Calculated properties

Compound, System, Theory, Remark, Result
pristine (100) surface of TiN, "reaction [C4H7O]* + HfCl4 → Cl* + [C4H7O]HfCl3* at a full inhibitor layer of butanal (bound by butanal → C4H7O* + ½ H2; 5.6 per nm²), A = 1.78 nm², P = 10 Pa", transition-state theory on optB88-vdW//r2SCAN+rVV10, "not checked against measurements; from a constrained structure, not a true saddle; in the adsorbed product the ligand only bridges to the surface; the product can fall back, so it assumes a further step that takes 1 s; with estimated vibrations", "log10 of the net rate per site in s⁻¹, ignoring competing reactions (150 °C) -14.5; log10 of the net rate per site in s⁻¹, ignoring competing reactions (250 °C) -14.2; log10 of the net rate per site in s⁻¹, ignoring competing reactions (350 °C) -14.0"
Cu(111) (clean surface), "reaction [CH3O3S]* + Ru(EtCp)2 → EtCp* + [CH3O3S]Ru(EtCp) (Ru(EtCp)2 = bis(ethylcyclopentadienyl)ruthenium) at a full inhibitor layer of methanesulfonic acid (bound by MeSO3H → CH3SO3* + ½ H2; 5.4 per nm²), A = 1.48 nm², P = 10 Pa", transition-state theory on optB88-vdW//r2SCAN+rVV10, "not checked against measurements; a higher saddle may lie on the way; a surface atom is drawn up, over an unknown barrier; an inhibitor lifts off the surface, over an unknown barrier; from a constrained structure, not a true saddle; the reference layer relaxed to a lower form; the true top may be higher; with estimated vibrations", "log10 of the net rate per site in s⁻¹, ignoring competing reactions (150 °C) -32.4; log10 of the net rate per site in s⁻¹, ignoring competing reactions (250 °C) -26.3; log10 of the net rate per site in s⁻¹, ignoring competing reactions (350 °C) -22.1"
"SiOCH model surface of methylated a-SiO2 (2.8 Si-CH3/nm², 1.4 OH/nm²)", "reaction O-H* + SiMe2(nBu)(NMe2) → O-SiMe2(nBu)* + HNMe2 (SiMe2(nBu)(NMe2) = butyl(dimethylamino)dimethylsilane), A = 1.45 nm², P = 10 Pa", transition-state theory on HSE06-D3(BJ)//r2SCAN+rVV10, r2SCAN+rVV10 missed its lab check on sticking probabilities; one patch of a glass that a learned potential made; the slab may have a lower form, "log10 of the net rate per site in s⁻¹, ignoring competing reactions (150 °C) 0.9; log10 of the net rate per site in s⁻¹, ignoring competing reactions (250 °C) 0.0; log10 of the net rate per site in s⁻¹, ignoring competing reactions (350 °C) -0.6; log10 of the net rate per site in s⁻¹, ignoring competing reactions (450 °C) -1.0"
bare Ru(0001), "reaction Mo(cht)(CO)3 → Mo(cht)(CO)2* + CO* (Mo(cht)(CO)3 = tricarbonyl(cycloheptatriene)molybdenum), 1.01 nm² cell, gas at 10 Pa", transition-state theory on r2SCAN+rVV10, "this method missed its lab check on sticking probabilities; a higher saddle may lie on the way; a lower path may exist; the adsorbed molecule has a nearly broken bond; the product can fall back, so it assumes a further step that takes 1 s", "log10 of the net rate per site in s⁻¹, ignoring competing reactions (150 °C) -2.0; log10 of the net rate per site in s⁻¹, ignoring competing reactions (250 °C) -1.5; log10 of the net rate per site in s⁻¹, ignoring competing reactions (350 °C) -1.1; log10 of the net rate per site in s⁻¹, ignoring competing reactions (450 °C) -0.8"
a-HfO2 with a surface OH coverage of 6.7 per nm², "reaction O-H* + Ru(tmm)(CO)3 → O-Ru(CO)3(tmm·H)* (Ru(tmm)(CO)3 = tricarbonyl(trimethylenemethane)ruthenium) at a full inhibitor layer of bis(dimethylamino)dimethylsilane (bound by SiMe2(NMe2)2 + H* → SiC4H12N* + C2H7N; 1.7 per nm²), less one molecule per cell,, A = 1.19 nm², P = 10 Pa", transition-state theory on r2SCAN+rVV10, "not checked against measurements; one patch of a glass that a learned potential made; the product can fall back, so it assumes a further step that takes 1 s; with estimated vibrations", "log10 of the net rate per site in s⁻¹, ignoring competing reactions (150 °C) -10.0; log10 of the net rate per site in s⁻¹, ignoring competing reactions (250 °C) -10.4; log10 of the net rate per site in s⁻¹, ignoring competing reactions (350 °C) -11.1"
amorphous Si3N4 with 4.3 NH2 and 4.3 NH per nm², "reaction [C2F3O2]* + Hf(NMe2)4 → NMe2* + [C2F3O2]Hf(NMe2)3 (Hf(NMe2)4 = tetrakis(dimethylamido)hafnium) at a full inhibitor layer of CF3COOH (bound by CF3COOH + NH2* → C2O2F3* + NH3; 3.4 per nm²), less one molecule per cell,, 1.16 nm² cell, gas at 10 Pa", transition-state theory on ωB97M-V//r2SCAN+rVV10, not checked against measurements; an unconfirmed saddle; its edge-sharing tetrahedra may be unusually reactive; one patch of a glass that a learned potential made; the slab has a lower form; with estimated vibrations, "log10 of the net rate per site in s⁻¹, ignoring competing reactions (150 °C) -21.3; log10 of the net rate per site in s⁻¹, ignoring competing reactions (250 °C) -18.4; log10 of the net rate per site in s⁻¹, ignoring competing reactions (350 °C) -16.3"
amorphous Al2O3 with 7.2 OH per nm², "reaction MoCl5 → MoCl4* + Cl* at a full inhibitor layer of 1,3-diisopropylimidazol-2-ylidene (bound by IiPr → IiPr*; 0.9 per nm²), 1.11 nm² cell, gas at 10 Pa", transition-state theory on r2SCAN+rVV10, "not checked against measurements; a product has no bond to the surface, and might desorb; a surface atom is drawn up, over an unknown barrier; from a constrained structure, not a true saddle; one patch of a glass that a learned potential made; the product can fall back, so it assumes a further step that takes 1 s; the slab has a lower form; with estimated vibrations", "log10 of the net rate per site in s⁻¹, ignoring competing reactions (250 °C) 3.0; log10 of the net rate per site in s⁻¹, ignoring competing reactions (400 °C) 3.1; log10 of the net rate per site in s⁻¹, ignoring competing reactions (550 °C) 0.2"
a-Ta2O5 with a surface OH coverage of 4.7 per nm², "reaction Mo(cht)(CO)3 → Mo(cht)(CO)2* + CO (Mo(cht)(CO)3 = tricarbonyl(cycloheptatriene)molybdenum), A = 1.27 nm², P = 10 Pa", transition-state theory on optB88-vdW//r2SCAN+rVV10, r2SCAN+rVV10 missed its lab check on sticking probabilities; one patch of a glass that a learned potential made; other bonds change too; the slab has a lower form, "log10 of the net rate per site in s⁻¹, ignoring competing reactions (150 °C) -6.8; log10 of the net rate per site in s⁻¹, ignoring competing reactions (250 °C) -4.1; log10 of the net rate per site in s⁻¹, ignoring competing reactions (350 °C) -3.8; log10 of the net rate per site in s⁻¹, ignoring competing reactions (450 °C) -3.6"
W(110) (clean surface), "reaction [C8H18O3P]H* + HfCp(NMe2)3 → [C8H18O3P]Hf(C5H5)(NMe2)2* + HNMe2 (HfCp(NMe2)3 = (cyclopentadienyl)tris(dimethylamido)hafnium) at a full inhibitor layer of octylphosphonic acid (bound by OctPO3H2 → PC8H18O3* + ½ H2; 5.4 per nm²), A = 1.48 nm², P = 10 Pa", transition-state theory on optB88-vdW//r2SCAN+rVV10, "not checked against measurements; from a constrained structure, not a true saddle; the final products' energy is unknown; with estimated vibrations", "log10 of the net rate per site in s⁻¹, ignoring competing reactions (150 °C) -114.6; log10 of the net rate per site in s⁻¹, ignoring competing reactions (250 °C) -94.0; log10 of the net rate per site in s⁻¹, ignoring competing reactions (350 °C) -80.1"
a-TiO2 with a surface OH coverage of 4.1 per nm², "reaction Ru(C6H6)(chd) → Ru(C6H6)* + chd (Ru(C6H6)(chd) = (benzene)(1,3-cyclohexadiene)ruthenium), A = 1.46 nm², P = 10 Pa", transition-state theory on rev-vdW-DF2//r2SCAN+rVV10, this method missed its lab check on sticking probabilities; a higher saddle may lie on the way; a lower path may exist; an upper limit; its electronic state is in doubt; one patch of a glass that a learned potential made; other bonds change too; with estimated vibrations, "log10 of the net rate per site in s⁻¹, ignoring competing reactions (150 °C) -17.5; log10 of the net rate per site in s⁻¹, ignoring competing reactions (250 °C) -13.7; log10 of the net rate per site in s⁻¹, ignoring competing reactions (350 °C) -11.2; log10 of the net rate per site in s⁻¹, ignoring competing reactions (450 °C) -9.3"
"Si(100)-(2×1), with one H on each dimer atom", "reaction Si-H* + Ru(EtCp)2 → Si-Ru(EtCp)* + EtCpH (Ru(EtCp)2 = bis(ethylcyclopentadienyl)ruthenium) at a full inhibitor layer of butylphosphonic acid (bound by BuPO3H2 + H* → PC4H10O3* + H2; 5.1 per nm²), 1.18 nm² cell, gas at 10 Pa", transition-state theory on rev-vdW-DF2//r2SCAN+rVV10, "not checked against measurements; a surface atom is drawn up, over an unknown barrier; from a constrained structure, not a true saddle; its electronic state is in doubt; other bonds change too; the final products' energy is unknown; with estimated vibrations", "log10 of the net rate per site in s⁻¹, ignoring competing reactions (150 °C) -66.9; log10 of the net rate per site in s⁻¹, ignoring competing reactions (250 °C) -54.7; log10 of the net rate per site in s⁻¹, ignoring competing reactions (350 °C) -46.4"
Mo(110) (clean surface), "reaction Mo(CO)6 → Mo(CO)5* + CO* at a full inhibitor layer of 2,2,6,6-tetramethyl-3,5-heptanedione (enol) (bound by Hthd → C11H19O2* + ½ H2; 1.3 per nm²), less one molecule per cell,, A = 1.54 nm², P = 10 Pa", transition-state theory on rev-vdW-DF2//r2SCAN+rVV10, "not checked against measurements; from a constrained structure, not a true saddle; with estimated vibrations", "log10 of the net rate per site in s⁻¹, ignoring competing reactions (150 °C) 4.2; log10 of the net rate per site in s⁻¹, ignoring competing reactions (250 °C) 4.1; log10 of the net rate per site in s⁻¹, ignoring competing reactions (350 °C) 4.0"